[LAK] epsilon-Cu3Sn in Pmmn, No. 59, after r2SCAN structural relaxation, unit cell with a < c < b: vF (Fermi-surface average) = 11.1 ×10⁵ m/s
[DFT-r2SCAN] Ba-Au compound BaAu in Pnma, No. 62, crystal structure from r²SCAN, cell edges b, c, a in order of increasing length: vF (Fermi-surface average) = 4.36 ×10⁵ m/s
[DFT-r2SCAN] Y-Zn-Ga compound YZnGa in P6_3/mmc, No. 194, DFT-r2SCAN optimised crystal structure: vF (Fermi-surface average) = 6.14 ×10⁵ m/s
[DFT-PBEsol] K-Hg compound KHg in P-1, No. 2, relaxed using the r2SCAN functional, a the shortest axis and c the longest: vF (Fermi-surface average) = 5.36 ×10⁵ m/s
[DFT-PBEsol] LaRu2Ge2 (lanthanum ruthenium germanide) in I4/mmm, No. 139, DFT-r2SCAN optimised crystal structure: vF (Fermi-surface average) = 5.48 ×10⁵ m/s
[DFT-HSE06] NbPS in Immm, No. 71, relaxed using the r2SCAN functional, a the shortest axis and c the longest: vF (Fermi-surface average) = 4.43 ×10⁵ m/s
[r2SCAN + spin-orbit coupling] α-La3Al11, relaxed using the r2SCAN functional, a the shortest axis and c the longest: vF (Fermi-surface average) = 6.53 ×10⁵ m/s
[DFT-HSE06] MoPt2-type WPt2, relaxed using the r2SCAN functional, a the shortest axis and c the longest: vF (Fermi-surface average) = 7.86 ×10⁵ m/s
[DFT-PBEsol] TaH2 (tantalum hydride) in Fm-3m, No. 225, DFT-r2SCAN optimised crystal structure: vF (Fermi-surface average) = 6.10 ×10⁵ m/s
[DFT-r2SCAN] CoB (cobalt boride) in Pnma, No. 62, crystal structure from r²SCAN, cell edges b, c, a in order of increasing length (remark: it has a gap, or nearly one, in some functional, so may be no metal): vF (Fermi-surface average) = 1.43 ×10⁵ m/s
[DFT-r2SCAN] Pd2As (palladium arsenide) in Cmc2_1, No. 36, after r2SCAN structural relaxation, unit cell with a < c < b: vF (Fermi-surface average) = 4.53 ×10⁵ m/s
[DFT-PBEsol] Zr5Pb3Te (zirconium lead telluride) in P6_3/mcm, No. 193, DFT-r2SCAN optimised crystal structure: vF (Fermi-surface average) = 3.58 ×10⁵ m/s
[DFT-HSE06] CsCl-type CaTl in Pm-3m, No. 221, DFT-r2SCAN optimised crystal structure: vF (Fermi-surface average) = 12.0 ×10⁵ m/s
[DFT-HSE06] Mg-Hg compound MgHg2 in I4/mmm, No. 139, DFT-r2SCAN optimised crystal structure: vF (Fermi-surface average) = 14.1 ×10⁵ m/s
[DFT-r2SCAN] SrCa2In2Ge (strontium calcium indium germanide) in Cmcm, No. 63, relaxed using the r2SCAN functional, a the shortest axis and c the longest: vF (Fermi-surface average) = 5.23 ×10⁵ m/s
[r2SCAN + spin-orbit coupling] La-Ni-Al compound LaNi2Al3 in Cmcm, No. 63, crystal structure from r²SCAN, lattice constants ordered c < b < a: vF (Fermi-surface average) = 4.33 ×10⁵ m/s